Simulation summary

When Sr2BC2N2(CN) (space group Cm) is calculated with r2SCAN, the density is 2.91 g/cm³, the energy above competing phases is 465 meV/atom and the cohesive energy is 5.62 eV/atom.